First-principles data

We ran optB86b-vdW on K₂CaBr₄ in No. 12 (remark: doubtful: it includes the strain energy of another functional's geometry) and found that its ΔEf is -2.16 eV atom⁻¹.
We ran AM05 on MgGaAl in No. 74 and found that its ΔEf is -0.05 eV atom⁻¹.
When wurtzite AlP in P63mc is calculated with r2SCAN, the ΔEf is -0.74 eV atom⁻¹. Experiment gives AlP (F-43m) a formation enthalpy of -166.5 kJ/mol (single crystal, 298 K).
We ran LDA on HfZr2S6 in P-31m (remark: doubtful: it includes the strain energy of another functional's geometry) and found that its ΔEf is -1.69 eV atom⁻¹.
When CsMgSbCl₆ in No. 149 is calculated with r2SCAN, the ΔEf is -1.70 eV atom⁻¹.
We ran TM on Ge₂W in No. 139 (remark: doubtful: the cell isn't fully relaxed) and found that its ΔEf is -0.13 eV atom⁻¹.
When Hf₇Ir in No. 139 is calculated with PBEsol, the ΔEf is -0.13 eV atom⁻¹.
We ran r²SCAN+D3(BJ)-ATM+SOC on BiIn₃S₂Te₄ in No. 160 (remark: doubtful: it includes the strain energy of another functional's geometry) and found that its ΔEf is -0.38 eV atom⁻¹.
We ran PBEsol on Li2CaOTe in P4/mmm and found that its ΔEf is -1.76 eV atom⁻¹.
When Zr₃SSe₅ in No. 156 is calculated with optPBE-vdW, the ΔEf is -1.45 eV atom⁻¹.
When Mg3BeH4F4 in C2 is calculated with r²SCAN+D3(BJ)-ATM (remark: doubtful: it includes the strain energy of another functional's geometry), the ΔEf is -1.81 eV atom⁻¹.
We ran r2SCAN on SrLaPS in R3m and found that its ΔEf is -2.09 eV atom⁻¹.